When rhombohedral TiAl₂SrO₆ in R32 is calculated with SCAN (remark: doubtful: it includes the strain energy of another functional's geometry), the formation energy per atom is -3.17 eV/atom.

When Ta3AlC2 in P63/mmc is calculated with DFT (LDA) (remark: doubtful: it includes the strain energy of another functional's geometry), the formation energy per atom is -0.62 eV/atom.

We ran DFT-PBE on monoclinic TiVGeSi₃ in C2 and found that its formation energy per atom is -0.42 eV/atom.

We ran DFT-PBE on rhombohedral BiCuF₄ in R3̄m and found that its formation energy per atom is -1.78 eV/atom.

When YNb in R-3m is calculated with DFT-PBE, the formation energy per atom is 0.49 eV/atom.

We ran r2SCAN+D3(BJ) on monoclinic KCsGe₂Br₆ in Pm (remark: doubtful: it includes the strain energy of another functional's geometry) and found that its formation energy per atom is -1.37 eV/atom.

We ran DFT-PBEsol on trigonal GaBP₂ in P3m1 and found that its formation energy per atom is -0.15 eV/atom.

We ran WC on Hg4As in R-3m (remark: doubtful: it includes the strain energy of another functional's geometry) and found that its formation energy per atom is 0.16 eV/atom.

We ran DFT-PBEsol on orthorhombic Hg₆SeTe₅ in Cmmm and found that its formation energy per atom is -0.07 eV/atom.

When Mo3ZrS8 in P-6m2 is calculated with DFT-PBEsol (remark: doubtful: it includes the strain energy of another functional's geometry), the formation energy per atom is -1.02 eV/atom.

When cubic AuLi₂Sb in F4̄3m is calculated with DFT-PBEsol, the formation energy per atom is -0.56 eV/atom.

We ran PBE+D3(BJ) on hexagonal WSSe in P6̄m2 and found that its formation energy per atom is -0.75 eV/atom.

When Au3CuSi4 in P2/m is calculated with PET-MAD-S 1.6 (machine-learned potential), the formation energy per atom is 0.17 eV/atom.

We ran SevenNet-0 (machine-learned potential) on monoclinic AlGa₃As₄ in Cm and found that its formation energy per atom is -0.39 eV/atom.

When monoclinic ZrTiO₄ (zirconium titanate) in P2₁ is calculated with DFT-PBEsol (remark: doubtful: it includes the strain energy of another functional's geometry), the formation energy per atom is -3.29 eV/atom. In experiments on ZrTiO4 (Pbcn), the formation enthalpy is -2024.1 kJ/mol (298 K).

We ran PET-OMAD-S (machine-learned potential) on orthorhombic NbTa₂C₃ in Immm and found that its formation energy per atom is -0.67 eV/atom.

We ran LAK on monoclinic In₂PAs in Cm (remark: doubtful: it includes the strain energy of another functional's geometry) and found that its formation energy per atom is -0.45 eV/atom.

We ran SCAN on orthorhombic Al₈Cu₂Ni₅Ru in Cmmm (remark: doubtful: it includes the strain energy of another functional's geometry) and found that its formation energy per atom is -0.70 eV/atom.

When YAl2BSb4 in P3m1 is calculated with PET-OMAD-S (machine-learned potential), the formation energy per atom is 0.09 eV/atom.

We ran DFT-PBE on orthorhombic AlCsBrF₂ in Imm2 and found that its formation energy per atom is -2.39 eV/atom.

When Dy3Co6In2 in Im-3m is calculated with DFT-PBE, the formation energy per atom is -0.14 eV/atom.

We ran DFT (LDA) on orthorhombic SnWSe₄ in Pmn2₁ (remark: doubtful: it includes the strain energy of another functional's geometry) and found that its formation energy per atom is -0.27 eV/atom.

When orthorhombic Ge₃HfSn₂S₉ in Cmmm is calculated with DFT-PBEsol, the formation energy per atom is -0.15 eV/atom.

We ran PET-OMat-S (machine-learned potential) on monoclinic Lu₂KRbS₄ in C2/m and found that its formation energy per atom is -1.86 eV/atom.